reaction CoCp(CO)2* + O* → Co(CO)2* + cyclo[CH(O)CHCHCHCH]* on Co(0001) by optB88-vdW//rev-vdW-DF2 (remark: the same calculation in rev-vdW-DF2 missed its lab check; the path may rise further; a lower path, on which other bonds change too, may exist; only an estimate, as no saddle converged) → ETS − EIS, with the reactants adsorbed separately as the initial state 2.90 eV
hydrogenated amorphous silicon carbonitride (SiCN:H) with 21% H (modelled as Si46N32C26H28), reaction Si-H + H2 → Si-H + H2 of one molecule with one Si-H bond, at one 1.46 Å bond picked as typical, with the attacked Si bonded to 1 H and 3 N, and the leaving H to 1 Si by r2SCAN+rVV10 (remark: the glass is a bond-switching model; other bonds change too; this glass's gap and easiest reactions may be those of defects) → ZPE(TS) − ZPE(free gas) − ZPE(empty glass) 0.11 eV
aqueous-phase [Fe(C2H7NO)(OH)(H2O)2]+, trigonal bipyramidal, quintet, ligand bound by 1 alcohol OH and 1 amine N, protonated at coordinated alcohol O; ligand, in any protonation state: ethanolamine by B3LYP-D4/C-PCM with 12 explicit outer waters → average bond distance between Fe and the amine N of the ligand 2.136 Å, average of the Fe–OH(alcohol) bond lengths 2.269 Å, mean bond length ⟨Fe–OH⟩ 1.968 Å, average Fe–OH₂ bond length 2.138 Å, number of hydrogen bonds accepted from the solute by outer-shell water molecules 6, number of H-bonds accepted from outer-shell waters 5
SiN:H (Si-rich, amorphous, H content 13 at.%, model Si52N56H16), one Ar atom, at one cell's lowest site, centred 2.22 Å from the nearest atom of the undisturbed glass, closest contact Ar to H 2.39 Å by r2SCAN+rVV10 (remark: not checked against measurements; the glass is a bond-switching model) → solution energy (relative to the free gas, negative if bound) 0.13 eV, vibrational zero-point contribution to the solution energy E_sol 0.02 eV
hydroxylated (001) surface of anatase TiO2 with 4.7 terminal OH groups per nm², C atom (bonded to 3 H and C; 2.1 Å above the adsorbate-free surface's top heavy atom) of intact adsorbed iPrOH, coverage 0.78 per nm² by HSE06 ΔSCF on r2SCAN+rVV10 geometries (remark: not checked against measurements; the real surface's full reconstruction is left out) → core-level C 1s binding-energy shift (relative to C bonded to 3 H and C in gaseous iPrOH, 1.52 Å from its heavy neighbour) -0.01 eV
TaAl3 (space group I4/mmm), D022 structure, in tension along [111], other stresses relaxed by DFT-r2SCAN (remark: past the first instability in r2SCAN) → E_strain at tensile strain ε = 15% 205.2 meV/atom, E_strain at tensile strain ε = 17.5% 256.8 meV/atom, E_strain at tensile strain ε = 20% 308.4 meV/atom, E_strain at tensile strain ε = 22.5% 360.4 meV/atom, E_strain at tensile strain ε = 25% 412.6 meV/atom, E_strain at tensile strain ε = 27.5% 464.0 meV/atom
a shorted capacitor of tetragonal (P4mm) PbZr0.5Ti0.5O3 (001) between SrO-ended SrVO3(001) electrodes, 17 cation planes thick, ending in (Zr,Ti)O2, ordered alloy, cubic perovskite SrVO3 strained to fit the film, abrupt single-domain model by LDA on r2SCAN+rVV10 geometries (remark: the same calculation in HSE06 missed its lab check; sensitive to spin; carriers spilled into the film in r2SCAN+rVV10, so barriers and fields reflect a pinned band edge, not the interface) → electron SBH at the interface on the tail side of the polarization vector 1.31 eV, electron barrier Φe at the interface with positive bound polarization charge -0.34 eV, p-type Schottky barrier with polarisation pointing away from the interface 1.06 eV, hole SBH at the interface on the head side of the polarization vector 2.71 eV
aqueous cleavage of the Ga-O bond of Ga(OH)2(H2O)-OSn(OH)3 (a cluster model of an oxide of In, Ga, Zn or Sn, such as IGZO or ITO) by H2O2 (keeping its O-O bond), 3 further explicit waters, etchant at 1 mol/L, a path on which the metal first binds the new group by B3LYP-D4/C-PCM (remark: this method missed its lab check; the metal has fewer neighbors than in many solids, so may react far more easily than its film; the metal may hold too few waters; ωB97M-V's barriers on metals are below measured ones; forms with a further bridge, which can be much lower, were left out) → increase in Gibbs energy at 25 °C across the pair of points setting the barrier in ωB97M-V 42.9 kJ mol⁻¹
Ge(111) with a full top-site H termination (one H per top Ge atom) after adsorbing 1.6 H per nm², 1.25 nm² cell by r2SCAN+rVV10 (remark: a rebuilt layer, which a real surface needn't reach; this method missed its lab check on level shifts) → HOMO level of the slab's upper half relative to vacuum -4.69 eV, conduction band minimum of the slab's upper half relative to vacuum -3.83 eV
a-InGaZnO (In:Ga:Zn = 2:3:1), O atom (bonded to 1 In and 2 Ga; 3.27 Å from the defect) at an O vacancy (charge 0; the missing O was bonded to 1 In and 2 Ga; nearest metals Ga at 1.5 Å, In at 1.9 Å, Ga at 2.4 Å, Ga at 3.3 Å and Ga at 3.7 Å) by LAK on r2SCAN geometries (remark: such values missed their lab check; a learned potential made the glass) → nuclear quadrupole coupling constant C_Q of ¹⁷O 2.19 MHz
O vacancy with 2 N in place of 2 O beside it near the interface of orthorhombic HfO2(100) on amorphous SiO2, 0.7 Å into the orthorhombic HfO2 from interface 1 by DFT-HSE06 (remark: one site in one model; involves a charge at which two N have bonded as N2 or its anion; its depth differs with its charge) → integrated spin density in charge state +6 0.00 μ_B
porous carbon-doped oxide (SiCOH) with a methyl-to-silicon ratio of 2:3 (Si27C18O45H54 supercell), reaction Si-CH3 + HBr → Si-Br + CH4 of one molecule with one Si-CH3 bond, at one 1.84 Å bond picked as typical, with the attacked Si bonded to 3 O and 1 C, and the leaving C to 3 H and 1 Si at angles of 110°, 110° and 112° to the bond, at the transition state by r2SCAN+rVV10 (remark: the glass is a bond-switching model) → Bader charge on the attacked Si atom 3.16 e, Bader charge on the leaving C atom -0.36 e, Bader charge on the Br atom of the molecule -0.66 e, Bader charge of the transferred hydrogen -0.03 e
a-InGaZnO4 with 6.9 surface OH sites per nm², band of the antisymmetric C-H stretch of CH3 bonded to Sn (4 modes per cell) at the reacting site after the step O-SnMe3* + H2O → O-SnMe2(OH)* + CH4 (earlier: SnMe4 binds at O-H and loses Me as CH4), 1.2 nm² cell by DFT-PBEsol (remark: not checked against measurements; one small patch, and a learned potential made the glass; another conformer than in r2SCAN+rVV10; the product may have lower forms; rough, from few k-points) → absolute IR intensity A per cell (E ∥ surface, both directions summed) 120 km/mol
aqueous-phase Si–N bond cleavage by H2O in the silicon nitride model cluster SiF3-N(SiH3)2, 4 further explicit waters, in pure water, associative path by LC-ωPBE-D3(BJ)/SMD//B3LYP-D4 (remark: this method missed its lab check) → reactant-complex free energy at 25 °C, referenced to the free reactants 29.0 kJ mol⁻¹, ΔG of the first intermediate (adduct) vs. separated reactants at 25 °C 3.6 kJ mol⁻¹, free energy of the hydrogen-transfer transition state TS2 with respect to the isolated reactants at 25 °C 4.2 kJ mol⁻¹, Gibbs energy ΔG of the 2nd intermediate (addition complex) relative to the infinitely separated reactants at 25 °C 5.8 kJ mol⁻¹, relative Gibbs energy of the third transition state (hydrogen transfer, 25 °C, separated reactants = 0) 27.7 kJ mol⁻¹, G_rel of the 3rd intermediate (adduct, T = 25 °C, zero at isolated reactants) 5.5 kJ mol⁻¹
amorphous Ta2O5 with OH (rearranged, 4.7 HCl adsorbed per nm²), reaction HCl(g) → HCl(surface, split or whole), 1.27 nm² cell by r2SCAN+rVV10 (remark: not checked against measurements; a rebuilt layer, which a real surface needn't reach; one patch of a glass that a learned potential made; the starting surface has a lower form) → mean energy change of the reaction on going from zero to this coverage -1.02 eV, average ΔE of reaction over the coverage range from 3.1 per nm² to the present coverage -0.64 eV
the aqueous conversion of [Ce(C6H12NO4)(H2O)4]²⁺ (distorted dodecahedral, doublet, ligand bound by 2 alcohol OH, 1 amine N and 1 carboxyl O, protonated at coordinated alcohol O ×2) to [Ce(C6H12NO4)(H2O)5]²⁺ (capped square antiprismatic, doublet, ligand bound by 2 alcohol OH, 1 amine N and 1 carboxyl O, protonated at coordinated alcohol O ×2), balanced by liquid water; ligand, in any protonation state: bicinate by ωB97M-V/SMD//B3LYP-D4 with no outer waters (remark: not checked against measurements) → standard Gibbs energy change at 25 °C -0.8 kJ mol⁻¹